When monoclinic Ni2PtCo2 in C2/m, #12 is calculated with PET-OMat-S (machine-learned potential), the lowest optical phonon at the zone centre (negative if imaginary) is 150.9 cm⁻¹.
When the (010) face of triclinic Pd13Si2 in P-1, #2 (12.0 Å film) is calculated with WC (remark: doubtful: it includes the strain energy of another functional's geometry), the surface energy is 1.84 J/m².
We ran vdW-DF2 on cubic InAgZr6 in Pm-3, #200 and found that its density of states within about 0.4 eV of the Fermi level is 1.033 states/eV per atom.
When Ta substituting for Nb (8-fold site) in MgTiNb2O8 in C2 (1 in 4) is calculated with PBE0, the theoretical widest gap near the Fermi level is 5.094 eV and the theoretical gap between filled and empty levels is 5.094 eV.